First-principles data

Within r²SCAN+rVV10, trigonal GeSb4Te7 is found to have a bulk elastic modulus of 34 GPa. CuMg2AlS4 (Pmn21, #31) was studied in r²SCAN, where its hydrostatic piezoelectric strain constant equals 0.4 pC/N, its minimum principal strain per unit electric field along the polar axis equals -3.6 pC/N, its maximum shear-mode piezoelectric charge coefficient equals 9.4 pC/N, its max. thickness-shear k² equals 3.8 % and its piezoelectric sensing figure of merit of a clamped film equals 6.2 GV/m. NbMoSi2N5 (P3m1, #156) was studied in r²SCAN, where its bulk elastic modulus equals 110 GPa. CrWO4 (C2/m) (temperature: 300) was studied in HSE (remark: without scattering by spins), where its HSE06 BTE lattice thermal conductivity κL in the best-conducting direction at room temperature equals 57.83 W m⁻¹ K⁻¹, its average lattice thermal conductivity without isotope scattering at room temperature from the Boltzmann transport equation using HSE06 equals 39.77 W m⁻¹ K⁻¹, its phonon thermal conductivity along a at room temperature from the BTE with HSE06 force constants equals 28.47 W m⁻¹ K⁻¹, its κL along b at room temperature (BTE, HSE06) equals 57.83 W m⁻¹ K⁻¹ and its c-axis κl at room temperature obtained by solving the BTE at the HSE06 level equals 31.40 W m⁻¹ K⁻¹. Within HSE, Mg3In3As3Se2S (Pmm2, #25) is found to have an E_form of -0.86 eV/atom. Sc3Pt2AuSiSb2 (Imm2, #44) was studied in r²SCAN, where its shear modulus μ equals 55 GPa and its elastic modulus (E) equals 144 GPa. ReMnB2 (Amm2, #38) was studied in r²SCAN, where its magnetization M equals 0.00 μB/atom. a (112)-oriented TiPd3Pt4 surface (I4/mmm, #139) was studied in r²SCAN, where its E_vac − EF equals 4.94 eV. Within GGA-PBEsol, the (11-20) surface of V2Be3Zn (P63/mmc) is found to have a surface energy γ of 2.84 J/m2. Hf2V3Si (P63/mmc) (no spin) was studied in r²SCAN, where its average volume per atom equals 16.0 Å³ per atom. Within r²SCAN+rVV10, a (110)-oriented CaCdSi surface (F-43m, #216) is found to have a surface energy γ of 0.85 J/m2. Within PBEsol, with HSE06's band energies, TlNdSe2 (R-3m) (carriers: holes) is found to have a μh (best axis, full matrix elements) of 160 cm² V⁻¹ s⁻¹, a hole mobility perpendicular to the c axis in a tetragonal, trigonal or hexagonal crystal of 110 cm² V⁻¹ s⁻¹, a c-axis hole mobility (tetragonal, trigonal or hexagonal crystal) of 160 cm² V⁻¹ s⁻¹, a product of the hole mobility and the 3/2 power of the relative DOS effective mass of 17 cm² V⁻¹ s⁻¹, a hole momentum relaxation time of 19 fs and an absolute value of the Seebeck coefficient S at p = 10¹⁸ cm⁻³ (p-type, same model) of 310 uV/K. Within HSE, SrBeI4 (Pnma, #62) is found to have a calculated minimum direct band gap of 4.28 eV and a calculated band gap with SOC of 4.21 eV. BaMg2WN4 (P3121, #152) (temperature: 300) was studied in Boltzmann equation in PET-MAD, on a structure that the potential relaxed and DFT didn't, where its mean lattice thermal conductivity κL at room temperature (BTE, machine learning potential) equals 8.29 W m⁻¹ K⁻¹, its lattice thermal conductivity (LTC) along the highest-LTC direction, MLFF-based BTE, 300 K equals 8.66 W m⁻¹ K⁻¹, its Boltzmann-transport lattice thermal conductivity κl along the poorest-conducting direction at room temperature from a machine-learned force field equals 8.10 W m⁻¹ K⁻¹, its max/min LTC anisotropy at room temperature (MLIP-BTE) equals 1.07, its mean phonon thermal conductivity κph at room temperature for isotopically pure material (Boltzmann transport, machine-learned force field) equals 8.39 W m⁻¹ K⁻¹ and its average phonon broadening relative to mode frequency at room temperature from the BTE with a machine-learning force field equals 1.17 %. LiScIrH6 (F-43m) was studied in r²SCAN, where its average volume per atom equals 8.2 Å³ per atom. Within GGA-PBEsol, Ti4SnC3 (P63/mmc, #194) is found to have an E_form of -0.88 eV/atom. BaBi2OF10 (P-1, #2) was studied in r²SCAN+rVV10, where its E_form equals -2.44 eV/atom. Ca2TeBr2 (R3m, #160) (gap: G0W0, wavelength: 193, period: 100, width: 30, height: 150) was studied in Meep, on r²SCAN with the gap of G0W0 from r²SCAN, where its WGP ER (λ = 193 nm) equals 22.9 dB and its wire-grid transmittance T at λ = 193 nm equals 31 %. Pb2Cd3O7 (Cmc21) was studied in self-consistent phonons (a learned potential corrected by r²SCAN, on DFT's structure as the potential relaxed it when warm), where its vibrational free energy at 600 K from SCPH with an r2SCAN-corrected potential equals -101.7 meV/atom, its SCPH volume V at T = 600 K with an interatomic potential corrected to the r2SCAN level equals 13.98 Å³ per atom and its σ^A (600 K, SCPH, r²SCAN-corrected ML potential) equals 0.37. CuHg2GaTe4 (I-42m, #121) (temperature: 300) was studied in Boltzmann equation in PET-MAD, on a structure that the potential relaxed and DFT didn't, where its off-diagonal share of the lattice thermal conductivity at room temperature in an MLIP-based BTE calculation equals 5.51 %, its four-phonon scattering fraction for heat-carrying phonons at room temperature (BTE, MLIP) equals 32.1 %, its Λ at κ_cum/κL = 0.5 (MLP-based phonon BTE, 300 K) equals 32.1 nm, its κph(300 K) along a from Boltzmann transport with a machine-learned force field equals 1.59 W m⁻¹ K⁻¹, its lattice thermal conductivity κb at room temperature from BTE calculations with an ML potential equals 1.59 W m⁻¹ K⁻¹ and its κL along c at room temperature (MLIP-BTE) equals 1.02 W m⁻¹ K⁻¹. Within r²SCAN, a (0001)-oriented ordered Sn1.5Ge0.5O3 surface (R3, #146) is found to have a surface energy γ of 0.03 J/m2. Within r²SCAN+rVV10, Lu3Se2S2 (C2/m, #12) is found to have an average volume per atom of 23.3 Å³ per atom. Within r²SCAN, Hf4B2N3 (P-3m1, #164) is found to have a ρ of 12.98 g/cm³, a formation energy ΔEcp relative to the most competing phases of 37 meV/atom, a cohesive energy of 7.40 eV/atom and a total density of states (TDOS) at EF of 0.23 per eV per atom. AlGeP (P3m1, #156) was studied in r²SCAN, where its ρ equals 3.38 g/cm³, its formation energy ΔEcp relative to the most competing phases equals 63 meV/atom and its cohesive energy equals 4.05 eV/atom.